Computed values

- Hf2O (P-3m1, trigonal): PBEsol B0 193 GPa
- AgSb2Br12 (P-1, triclinic), +2.4% isotropic strain within the (001) plane: rVV10 near-Fermi-level density of states (DOS, window half-width ≈ 0.4 eV) 0.602 states/eV per atom, strain energy 2.102 meV per atom, average in-plane stress (tensile positive) 0.488 GPa
- TiSn3S4Se4 (Pm, monoclinic), under uniaxial strain of -1.5% in the [010] direction: r2SCAN+rVV10 length of lattice vector a 6.478 Å, b 3.627 Å, cell length c 12.24 Å, calculated density 4.899 g cm⁻³, ⟨dNN⟩ 2.563 Å, shortest Ti–neighbor distance in the first coordination shell 2.416 Å
- Al4PAsBiSb (Pm): PET-MAD-S 1.6 (machine-learned potential) (remark: without LO-TO splitting) top zone-centre optical mode 409 cm^-1
- Sc5SeS4 (R-3m, rhombohedral): MACE-MPA-0 (machine-learned potential) elastic modulus C44 74.88 GPa, VRH Poisson's ratio 0.256, polycrystalline P-wave velocity 6.487 km/s, shear sound speed (polycrystalline) 3.715 km/s, Debye temperature from elastic constants 467.3 K
- PtS2 (R-3m, rhombohedral), P = 6 GPa: DD-r2SCANH theoretical electronic band gap 1.40 eV [observed: PtS2 (P-3m1) at ambient pressure: band gap 0.95 eV]
- Ba2GeO4 (I4/mmm, tetragonal): r2SCAN (remark: doubtful: two programs disagree under PBEsol) cell length c 13.05 Å
- TaNi2Zn3 (P4/mmm, tetragonal): HISS theoretical electronic band gap 0.00 eV
- Rb2MnFeC6N6 (Fm-3m, cubic), uniaxial strain ∥ [111]: +1%, transverse dimensions constant: HSE06 max. atomic spin moment ms 0.872 Bohr magnetons
- CH6F6N3As (R-3m), at 3 GPa: r2SCAN+rVV10 theoretical electronic band gap 3.75 eV
- A15 V3Si, under uniaxial strain of -1% in the [110] direction: r2SCAN near-Fermi-level density of states (DOS, window half-width ≈ 0.2 eV) 1.381 states/eV per atom, strain energy -0.297 meV per atom, uniaxial stress σ (positive in tension) -1.074 GPa
- CdMoF6 (R-3, rhombohedral), biaxially strained by +1.6% in the (0001) plane, cell otherwise fixed: r2SCAN total magnetic moment per atom 0.25 μ_B/atom